First-principles data

formula & symmetry & case & experiment & theory & remark & result \\
\hline
Ni$_{2}$CuS$_{6}$ & C2/m, No. 12 & - & - & rVV10 & - & volume 17.0 Å³/atom \\
MgLuCu$_{2}$ & Fm-3m, No. 225 & - & - & HSE06 & - & calculated band gap 0.00 eV \\
NbMo2S3Se3 & P3m1 & - & - & r2SCAN & - & density of states within about 0.2 eV of the Fermi level 0.300 states/eV per atom \\
W2C & P-31m & +2% biaxial strain in the (11-20) plane, other dimensions held & unstrained W2C (hexagonal): band gap 0 eV (a metal, no gap) & LDA & - & calculated band gap 0.00 eV \\
Cs$_{2}$GeCl$_{2}$At$_{2}$ & I4/mmm, No. 139 & - & - & HSE06 & - & calculated smallest direct gap 2.256 eV; hole mass (harmonic mean over directions) 0.558 m_e \\
CuReO$_{4}$ & I4$_{1}$cd, No. 110 & - & - & HSE06 & - & elastic constant C33 56.42 GPa; elastic constant C44 12.23 GPa; Poisson's ratio (Hill average) 0.361; longitudinal speed of sound in a polycrystal 3.004 km/s; transverse speed of sound in a polycrystal 1.401 km/s; elastic Debye temperature 186.6 K \\
K$_{2}$BaMnV$_{2}$O$_{8}$ & P-3m1, No. 164 & biaxial ε$_{∥}$ = -2%, (11-20) plane & - & EV93 & - & largest spin moment on one atom 4.397 μB \\
In$_{3}$Al$_{2}$P$_{3}$As$_{2}$ & Cm, No. 8 & - & - & r2SCAN & - & mean electron effective mass 0.11 m_e \\
Cu$_{3}$In$_{2}$Sn$_{3}$ & R-3m, No. 166 & - & - & LDA & - & formation energy 0.24 eV/atom \\
Ge$_{4}$Sn$_{2}$STe$_{5}$ & P3m1, No. 156 & - & - & LDA & - & volume 26.3 Å³/atom \\
Sr4Al2Ge2AsP & Pm & - & - & r2SCAN & doubtful & extinction coefficient at 589 nm 1.205 \\
ScFe$_{4}$Ga & F-43m, No. 216 & noncollinear tetrahedral spin configuration & - & r2SCAN & doubtful & energy relative to the parallel start 268.9 meV per Fe atom \\
ordered Sn$_{0.5}$Ge$_{2.5}$Pb & Pmm2, No. 25 & - & - & PBEsol & - & formation energy 0.17 eV/atom \\
CoNi$_{4}$ & Immm, No. 71 & - & - & vdW-DF2 & - & density of states within about 0.2 eV of the Fermi level 1.490 states/eV per atom; spin polarisation near the Fermi level -77.33 %; largest spin moment on one atom 1.740 μB \\
LaIrH$_{6}$ & R-3m, No. 166 & - & - & PBEsol & - & volume 9.0 Å³/atom \\
Sr$_{4}$Pd$_{2}$Au & R3m, No. 160 & ordered R3m structure with 50% unlike-atom pairs & - & r2SCAN & - & density of states within about 0.4 eV of the Fermi level 0.516 states/eV per atom; energy relative to the R-3m order with 100% unlike pairs -8.564 meV/atom \\
BaMg2AgSi & I4mm & +1% biaxial strain in the (001) plane & - & r2SCAN & - & lattice constant a 4.622 Å; lattice constant c 11.89 Å; density 4.209 g/cm³; mean distance to the nearest neighbour 2.873 Å; shortest distance from Mg to its first shell of neighbours 2.776 Å; longest distance from Mg to its first shell of neighbours 2.903 Å \\
VCr$_{2}$InB$_{4}$ & Pmmm, No. 47 & - & - & RPA@r2SCAN & - & formation energy -0.39 eV/atom \\
Nb$_{3}$Mn$_{5}$Co$_{3}$Zn & P3m1, No. 156 & +1.5% [0001] uniaxial strain & - & r2SCAN & doubtful & density of states within about 0.4 eV of the Fermi level 0.986 states/eV per atom; spin polarisation near the Fermi level -15.98 %; largest spin moment on one atom 2.456 μB \\
Sr$_{5}$O$_{4}$Se & C2/m, No. 12 & - & - & MACE-MPA-0 (machine-learned potential) & - & formation energy -2.58 eV/atom \\
gamma TiAl & - & uniaxially strained by +1% along [001], zero transverse strain & - & r2SCAN & - & mean distance to the nearest neighbour 2.812 Å; shortest distance from Al to its first shell of neighbours 2.812 Å; longest distance from Al to its first shell of neighbours 2.857 Å \\
TaNb$_{2}$MoS$_{8}$ & Pmm2, No. 25 & uniaxially strained by +1% along [100], zero transverse strain & - & GFN1-xTB (tight binding) & doubtful: this method may have relaxed the cell to another structure than the given one & density of states within about 0.4 eV of the Fermi level 0.717 states/eV per atom; uniaxial stress, positive in tension 1.197 GPa \\
Ta$_{2}$Mo$_{5}$ & I4/mmm, No. 139 & - & - & r2SCAN & - & density of states within about 0.2 eV of the Fermi level 0.478 states/eV per atom; shear modulus (Hill average) 107.9 GPa; Young's modulus (Hill average) 283.6 GPa; elastic constant C11 447.1 GPa; elastic constant C12 159.7 GPa; elastic constant C13 158.2 GPa \\
PtPdAgGa & P4mm, No. 99 & - & - & PBEsol & - & elastic Debye temperature 278.0 K \\